DFT results

## Hf on S's site in free-standing monolayer 1T-HfS2
r2SCAN+rVV10 results
remark: such values missed their lab check
E(2+/+) - E_VBM: 0.82 eV
E_CBM - E(2+/+): 0.81 eV
charge-state transition energy E(+2/+1) on the absolute vacuum scale: -5.89 eV
E(+/0) - E_VBM: 1.24 eV
E_CBM - E(+/0): 0.38 eV
charge-state transition energy E(+1/0) on the absolute vacuum scale: -5.46 eV